PET-OMAD-S (machine-learned potential) gives Ti$_{2}$CSi in Imm2 a min. optical phonon freq. at Γ (imag. as negative) of 266.6 cm^-1.

SevenNet-l3i5 (machine-learned potential) gives Y$_{2}$In$_{2}$AlN$_{5}$ in Imm2 a formation energy of -0.71 eV atom⁻¹.

DFT-PBEsol predicts that a neutral aluminum monovacancy in Ti$_{3}$Al in P6$_{3}$/mmc (24-site supercell, μ_Al at the Al-rich limit) has a defect formation energy of 3.91 eV.

DFT-PBE predicts that the (100) surface of Cs2ZrPAs in Immm (7.8 Å film) has an electronic DOS in a window of about ±0.2 eV centered on the Fermi energy of 1.038 states/eV per atom.

DFT-PBEsol predicts that a neutral selenium monovacancy (site 6 of 6) in Cd$_{3}$HgZnSe$_{5}$ in Cm (40-atom supercell, referenced to the pure elements) (remark: doubtful: it relaxed to a cell whose proportions differ from the given one's by over 8%) has a defect formation energy of 1.70 eV.

DFT-PBE gives a film, in (110) orientation, of Ni$_{2}$ZnGa (about 8 Å thick, with indium in place of the outermost gallium) a work function of 4.39 eV.

DFT (LDA) gives a film, in (0001) orientation, of Si$_{3}$N$_{4}$ (about 7 Å thick, with arsenic in place of the outermost nitrogen) an EA of 4.34 eV.

DFT-PBEsol gives the (100) surface of ZrTiO4 in C2/m (18.2 Å film) a specific surface energy of 0.88 J m⁻².

DFT (LDA) gives ScGa$_{3}$N$_{4}$ in Pm$\bar{3}$m (remark: doubtful: it includes the strain energy of another functional's geometry) an energy relative to the composition-weighted average of ScN and GaN in their Fm$\bar{3}$m forms of 81.63 meV/atom.

DFT-PBEsol gives A15 Nb$_{3}$Al an average volume per atom of 17.0 Å³/atom.

PET-OMat-S (machine-learned potential) gives Ta$_{2}$Nb$_{2}$As$_{4}$SbP$_{3}$ in Cm an isotropic shear modulus μ (Hill approximation) of 76.02 GPa, a modulus of elasticity (Hill average) of 188.6 GPa, a max. Γ phonon freq. (computed cell) of 322.7 cm^-1 and an energy relative to the composition-weighted average of TaNbAs$_{2}$P$_{2}$ and TaNbAs$_{2}$Sb$_{2}$ in their Cm forms of 3.472 meV/atom.

PET-OMAD-S (machine-learned potential) predicts that Si$_{8}$Ge$_{6}$SnC in Cm has an average volume per atom of 20.2 Å³/atom.